PrRh3C (Pm-3m), n-type conduction; HSE06; max. power factor/τ (T = 300 K) 0.49 ×10¹⁰ W/(m K² s); max. power factor/τ (T = 600 K) 1.9 ×10¹⁰ W/(m K² s); max. power factor/τ (T = 900 K) 3.5 ×10¹⁰ W/(m K² s)
Hg2CdSeS2 (Cmc21), electrons; r2SCAN with spin–orbit coupling (remark: The undoped crystal's own electrons and holes change the coefficient by 10 μV/K or more up to 10¹⁸ per cm³ at 600 K and up to 10¹⁸ at 900 K, and the second set's often at heavier doping and lower temperature too. Those values hang on the gap, and on giving electrons and holes the same relaxation time. r2SCAN usually makes a gap too narrow. HSE06 gives these bands a gap of 0.79 eV); maximum PF/τ at 900 K with a Seebeck coefficient of at least 100 μV/K in magnitude 4.3 ×10¹⁰ W/(m K² s)
ZnInPS (R3m), mobile holes (h⁺); HSE06 with spin–orbit coupling; maximum PF/τ at room temperature with a Seebeck coefficient of at least 100 μV/K in magnitude 9.0 ×10¹⁰ W/(m K² s)
Na3AgO2 (Ibam), mobile holes (h⁺); r2SCAN with spin–orbit coupling; maximum PF/τ at room temperature with a Seebeck coefficient of at least 100 μV/K in magnitude 7.1 ×10¹⁰ W/(m K² s)